First-principles data

scalar-relativistic r2SCAN run on pair of neutral Li and Cu atoms in vacuum, lowest electronic state found, relative to the separate atoms (remark: not checked against measurements) finished: interaction energy (0.07 Å apart) = 10675.8 eV, interaction energy (0.1 Å apart) = 6258.8 eV, interaction energy (0.125 Å apart) = 4375.0 eV, interaction energy (0.15 Å apart) = 3199.0 eV, interaction energy (0.2 Å apart) = 1841.0 eV, interaction energy (0.25 Å apart) = 1128.3 eV
hybrid DFT (HSE06) run on O vacancy with 2 N in place of 2 O beside it near the interface of amorphous HfO2 on amorphous In2O3, 1.3 Å into the amorphous In2O3 from interface 1 (remark: one site in one model; a nearby site is lower; a lower state of another sort isn't counted; a lower structure may be missing; not checked against measurements) finished: passivation reaction energy (negative if exothermic) exchanging atoms with N2 molecules and O2 molecules (Fermi level at mid-gap of amorphous In2O3) = 7.80 eV
r2SCAN+rVV10 run on TiO2 in non-crystalline form, reaction Ti-O + NH3 → Ti-NH2 + H-O of one molecule with one Ti-O bond, at one 1.92 Å bond picked for a low transition state, with the attacked Ti bonded to 5 O, and the leaving O to 3 Ti at angles of 105° and 114° to the bond, in the product (remark: a learned potential made the glass; other bonds change too; the attacked bond doesn't fully break) finished: distance from the attacked Ti to the leaving O = 2.06 Å, distance from the attacked Ti to the molecule's N = 2.09 Å, distance from the molecule's N to the transferred H = 2.45 Å, distance from the leaving O to the transferred H = 1.02 Å
rev-vdW-DF2 run on substitutional defect S_Zr in an unsupported 1T-ZrS2 sheet one monolayer thick finished: most stable charge with Fermi level in mid gap = 0.00 e
LAK on r2SCAN geometries run on am-In2O3, In atom (bonded to 6 O at 2.05 to 2.34 Å), defect-free, quenched sample 3 (remark: such values missed their lab check, which had only other elements; a learned potential made the glass) finished: quadrupole coupling C_Q of ¹¹⁵In = 220 MHz
DFT (r2SCAN) run on amorphous oxide with a metal composition of In:Ga:Zn = 1:3:2, Zn atom (neighbours O at 1.90, 1.99, 2.03 and 2.09 Å; nearest metal Ga at 3.03 Å; 4.69 Å from the defect) at an O vacancy holding one H (charge 0; as H on metal; the missing O was bonded to 1 In, 1 Ga and 1 Zn; nearest metals Zn at 1.9 Å, In at 2.2 Å, Ga at 2.9 Å, Zn at 3.3 Å and Zn at 3.7 Å) (remark: not checked against measurements; a learned potential made the glass; the isotropic part lacks core polarization; this form is never the stable one in HSE06) finished: isotropic ⁶⁷Zn hyperfine coupling = 14.4 MHz, principal ⁶⁷Zn hyperfine value (smallest in size) = 13.4 MHz, principal ⁶⁷Zn hyperfine value (middle in size) = 13.8 MHz, principal ⁶⁷Zn hyperfine value (largest in size) = 15.9 MHz
LC-ωPBE-D3(BJ)/SMD//B3LYP-D4 run on Si-O bond breaking by OH⁻(aq) in SiO2 modeled as a SiF3-OSiF3 cluster, 3 further explicit waters, etchant at 1 mol/L, associative path (remark: this method missed its lab check) finished: Gibbs energy of the reactant complex relative to the separated reactants (25 °C) = 47.6 kJ/mol, Gibbs energy of the intermediate relative to the separated reactants (adduct, 25 °C) = -96.5 kJ/mol, Gibbs energy of the second transition state relative to the separated reactants (Si-O breaks, 25 °C) = -45.7 kJ/mol, Gibbs energy of the product complex relative to the separated reactants (25 °C) = -94.2 kJ/mol
PBEsol on HSE06 geometries run on alpha-alumina, C_Al center, charge 0, spin 1/2, about C3 symmetry, nucleus: Al with 6 O at 1.83 to 2.12 Å, 3.17 Å from the atom with the most spin, mean of 3 alike finished: quadrupole coupling eQVzz/h of ²⁷Al = 4.76 MHz, net spin on the atom (in its Voronoi cell) = 0.008 electrons
r2SCAN-D4//ωB97X-D3(BJ) run on gaseous ZnEtCl, name: chloro(ethyl)zinc (remark: this method's mean absolute error is over its lab check's limit) finished: vertical ionization energy = 9.97 eV
ωB97M-V//ωB97X-D3(BJ) run on gas-phase dissociative electron attachment e⁻ + TaCl3(OiPr) → TaCl2(OiPr) + Cl⁻ (remark: not checked against measurements; spin-contaminated) finished: thermochemical threshold energy at 0 K = 0.65 eV
harmonic transition-state theory on RPBE//rev-vdW-DF2 run on the reaction MoCp2* + O* → Mo(cyclo[CCHCHCHCH])(Cp)* + OH* on Mo(111) finished: log10 of the forward rate constant in s⁻¹ (200 °C, per site at unit coverages) = 4.0, log10 of the forward rate constant in s⁻¹ (300 °C, per site at unit coverages) = 5.6, log10 of the forward rate constant in s⁻¹ (400 °C, per site at unit coverages) = 6.8
hybrid DFT (HSE06) run on ordered Hf0.5Zr0.5O2 (Pc), Na interstitial migration, an ordered alloy, path: the lowest for long-range travel along one line, charge +1 (remark: a rival form or path lies close; not checked against measurements) finished: migration volume (positive if pressure raises the barrier) = 4.8 Å³, slope of the migration barrier with tensile biaxial strain in the (001) plane = -157 meV/%, slope of the migration barrier with tensile strain under uniaxial stress along [100] = -112 meV/%
transition-state theory on r2SCAN+rVV10 run on bare Cu(111), tetrakis(dimethylamido)hafnium adsorbed on a full inhibitor layer of 2,2,6,6-tetramethyl-3,5-heptanedione (enol) (bound by Hthd → C11H19O2* + ½ H2; 1.3 per nm²), less one molecule per cell,, 1.48 nm² cell, gas at 10 Pa (remark: not checked against measurements; with estimated vibrations) finished: log10 of the equilibrium fractional coverage by the intact molecule, ignoring reactions (250 °C) = -0.8
PBEsol on r2SCAN+rVV10 geometries run on freestanding Ga2O3 membrane with (-201) faces and 6 cation layers, taken from the β polymorph (C2/m), indexed on a 12.2 × 3.0 × 5.8 Å cell, 2×1 cell, with 4 H2O taken up on each face per 45 Å² cell (remark: the same calculation in r2SCAN+rVV10 missed its lab check) finished: surface energy (mean of both faces, relative to the crystal and free H2O at 0 K) = -0.8 J/m2, energy change from the bare film (per H2O taken up, negative if favorable) = -1.165 eV
ωB97M-V/C-PCM//B3LYP-D4 run on the aqueous reaction HF + Al(OH)2(OAlF(OH)(H2O))(H2O) → AlF2(OH)(H2O) + Al(OH)3(H2O), undissociated molecules at 1 mol/L in pure water, no explicit solvent (remark: checked against only a few measurements) finished: Gibbs energy of reaction at 25 °C = -7.1 kJ/mol
r2SCAN+rVV10 run on CoSi2(111) (bare, Si-Co-Si termination), surface Co atom (bonded to 7 Si, and to Cl of the adsorbate; 0.5 Å below the adsorbate-free surface's top heavy atom) beside reacted SiH2Cl2 (split into ClH2Si (on Co and Si) and Cl (on Co and Si)), coverage 0.91 per nm² (remark: other products may be lower) finished: shortest bond length Co-Si = 2.28 Å, longest bond length Co-Si = 2.37 Å, bond length Co-Cl (to the adsorbate) = 2.36 Å
DFT (r2SCAN) run on a-InGaZnO4 at a low density of 4.75 g/cm³, In atom (neighbours O at 2.12, 2.13, 2.18 and 2.32 Å; nearest metal Ga at 2.97 Å; 1.69 Å from the defect) with the most spin in its sphere at an O vacancy holding one H (charge 0; as H on metal; the missing O was bonded to 1 In, 1 Ga and 1 Zn; nearest metals In at 1.7 Å, Zn at 2.2 Å, Zn at 3.2 Å, In at 3.4 Å and Ga at 3.4 Å) (remark: not checked against measurements; a learned potential made the glass; this method's Ga and In couplings were 30 to 70% too small in two measured radicals; the isotropic part lacks core polarization; this form is never the stable one in HSE06) finished: isotropic ¹¹⁵In hyperfine coupling = 5536 MHz, principal ¹¹⁵In hyperfine value (smallest in size) = 5439 MHz, principal ¹¹⁵In hyperfine value (middle in size) = 5442 MHz, principal ¹¹⁵In hyperfine value (largest in size) = 5727 MHz
PBE0-D3(BJ) on r2SCAN+rVV10 geometries run on hydrogenated amorphous silicon carbonitride (SiCN:H) with 21% H (modelled as Si46N32C26H28), one Xe atom, at one cell's bottleneck, in a ring of 11 Si, 5 C and 6 N atoms, centred 1.83 Å from the nearest atom of the undisturbed glass, closest contact Xe to H 2.49 Å (remark: not checked against measurements; the glass is a bond-switching model) finished: barrier to permeation (highest point of the easiest path through the glass, relative to the free gas) = 1.36 eV
HSE06 on r2SCAN geometries run on amorphous oxide with a metal composition of In:Ga:Zn = 4:2:3, In atom (with a share of the trapped electrons; neighbours O at 2.10, 2.16, 2.20 and 2.56 Å; nearest metal In at 2.83 Å; 5.02 Å from the defect) at interstitial H (charge -1; as a hydroxyl; nearest metals Ga at 2.4 Å, Zn at 2.6 Å, Zn at 2.8 Å, In at 2.9 Å and Ga at 3.0 Å) (remark: such values missed their lab check, which had only other elements; a learned potential made the glass; metals trap two of the electrons, and in HSE06 such forms are almost never as stable as charge +1) finished: quadrupole coupling C_Q of ¹¹⁵In = -183 MHz, field-gradient asymmetry η = 0.67
HSE06 on r2SCAN geometries run on amorphous In-Ga-Zn oxide (In:Ga:Zn = 2:1:1), In atom (bonded to 5 O at 2.08 to 2.17 Å), defect-free, quenched sample 1 (remark: such values missed their lab check, which had only other elements; a learned potential made the glass) finished: quadrupole coupling C_Q of ¹¹⁵In = 131 MHz
ωB97M-V//ωB97X-D3(BJ) run on gaseous Ti(OiPr)⁻, anion of: isopropoxotitanium finished: ground-state spin multiplicity = 3
RPBE//rev-vdW-DF2 run on the reaction 13/5 Al(CH3CH(CH2)CH3)3(g) + Ni(CH2CHCH2)Cp(g) → NiAl(s) + 8/5 AlCp(g) + 39/5 CH3C(CH2)CH3(g) + 49/10 H2(g) (remark: this method missed its lab check, putting depositions too far uphill) finished: electronic reaction energy = 3.23 eV, reaction free energy with each gas at 1 bar (200 °C) = -5.45 eV, reaction free energy with each gas at 1 bar (300 °C) = -6.98 eV, reaction free energy with each gas at 1 bar (400 °C) = -8.52 eV
transition-state theory on optB88-vdW//r2SCAN+rVV10 run on clean (100) surface of TiN, reaction Mo(PhEt)2 → C16H19Mo* + H* (by C-H scission, on the surface's metal atoms; Mo(PhEt)2 = bis(ethylbenzene)molybdenum) at a full inhibitor layer of trimethoxy(propyl)silane (bound by Si(nPr)(OMe)3 → SiC5H13O2* + CH3O*; 1.7 per nm²), less one molecule per cell,, 1.78 nm² cell, gas at 10 Pa (remark: not checked against measurements; an unconfirmed saddle; its electronic state is in doubt; with estimated vibrations) finished: Arrhenius activation energy of the reaction from the adsorbed state (250 °C) = 1.14 eV, log10 of the rate constant of the reaction from the adsorbed state in s⁻¹ (250 °C) = 1.9, log10 of the reverse rate constant in s⁻¹ (250 °C) = -1.8, log10 of the reaction probability per collision (250 °C) = -6.4
ωB97M-V//ωB97X-D3(BJ) run on dissociative electron attachment to gas-phase SiF3(O2CH) yielding F⁻ and SiF2(O2CH) (remark: not checked against measurements) finished: thermochemical threshold energy at 0 K = 3.45 eV